{"compound": "hcp Ru asymmetric 70° GB (10 -6 -4 1)/(8 -6 -2 -9) with interstitial O", "system": "site ranked 130 of 137 from the most stable by a learned potential, 0.99 solute atoms per nm²", "method": "RPBE", "remark": "not checked against measurements", "E_seg relative to the most stable site in bulk Ru (negative if bound) [eV]": -0.12}